DFT-LDA gives Ga5B3N7As (space group P3m1) (remark: doubtful: it includes the strain energy of another functional's geometry) a formation energy from the elements of -0.60 eV/atom.
HSE06 hybrid DFT gives Ta2Pt2S6TeSe (space group Cm) (remark: doubtful: it includes the strain energy of another functional's geometry) a formation energy from the elements of -0.63 eV/atom.
optB88-vdW predicts that Sn2InTe4 (space group P2/m) (remark: doubtful: it includes the strain energy of another functional's geometry) has a formation energy from the elements of -0.18 eV/atom.
LAK predicts that tetragonal Hf5Pd2 (space group I4/mmm, No. 139) (remark: doubtful: it includes the strain energy of another functional's geometry) has a formation energy from the elements of -0.24 eV/atom.
r2SCAN meta-GGA predicts that rhombohedral Zr7Rh6 (space group R-3m, No. 166) has a formation energy from the elements of -0.73 eV/atom.
r2SCAN+rVV10 gives Mg2Zn3S2Te3 (space group R3m) (remark: doubtful: it includes the strain energy of another functional's geometry) a formation energy from the elements of -0.87 eV/atom.
r2SCAN meta-GGA gives hexagonal Sc3Pd2Al4 (space group P-6, No. 174) a formation energy from the elements of -0.79 eV/atom.
SCAN gives tetragonal Li8Ag (space group I4/mmm, No. 139) (remark: doubtful: it includes the strain energy of another functional's geometry) a formation energy from the elements of -0.08 eV/atom.